According to r2SCAN+rVV10, Ho2O2Se (0001) [P-3m1] on a BaSe3 (100) [P-421m] substrate, coincidence cell 2 has a work of separation per unit area of 0.343 J/m^2, a shortest interatomic distance across the interface of 2.55 Å and an interfacial dipole shift of -0.154 eV. At the r2SCAN+rVV10 level, Pt (111) [Fm-3m] on a HfO2 (111) [Fm-3m] substrate, coincidence cell 2 (remark: this method failed a lab check: work of separation) shows a work of separation per unit area of 1.05 J/m^2. According to r2SCAN+rVV10, Pt (111) [Fm-3m] on an YRh2 (111) [Fd-3m] substrate has a work of separation per unit area of 4.67 J/m^2, a shortest interatomic distance across the interface of 2.65 Å and a Φ(Pt) − Φ(YRh2) of 2.18 eV. At the r2SCAN+rVV10 level, Pbcn Mo2C(010) on F-43m BN(110) (remark: this method failed a lab check: work of separation) shows a work of separation per unit area of 2.39 J/m^2.